crystal  symmetry  case  theory  remark  result
Ti2HfCN2  Immm  (001) surface, 13.9 Å film  DFT-PBE  -  ⟨dNN⟩ 2.134 Å; separation of the film's two opposite outermost atomic planes 12.31 Å; shortest interatomic contact 2.053 Å
tantalum arsenide (TaAs2)  C2/m, monoclinic  (1 1 0)-oriented surface, 6.2 Å film  DFT-PBEsol  -  ⟨dNN⟩ 2.596 Å; separation of the film's two opposite outermost atomic planes 5.261 Å; shortest interatomic contact 2.562 Å
tungsten molybdenum nitride (WMo3N2)  Imm2, orthorhombic  (1 0 0)-oriented surface, 6.3 Å film  DFT-PBEsol  -  electron work function 4.0 eV
pyrite-type CdS2  Pa-3  (001) surface, 15.7 Å film  HSE06@PBE  doubtful: the k-points may have missed a band edge, or a crossing of bands  conduction band minimum below the vacuum level 3.3 eV